Calculated properties

Compound, Symmetry, Theory, Shear modulus [GPa], Young's modulus [GPa], Poisson's ratio, Density [g/cm3], Modulus of hydrostatic compression [GPa], Elastic anisotropy (universal index)
InZnCa3, "Cmcm, No. 63", DFT-r2SCAN, 18.7, 46.3, 0.24, 3.35, 29.2, 1.1